Computed values

When CaHg3F8 (space group Pm-3m) is calculated with LDA, the volume is 13.4 Å³ per atom. When PrYO2 (space group R-3m) is calculated with HSE06, the density of states within about 0.2 eV of the Fermi level is 0.156 states/eV per atom, the spin polarisation near the Fermi level is -0.10 % and the largest spin moment on one atom is 1.915 μB.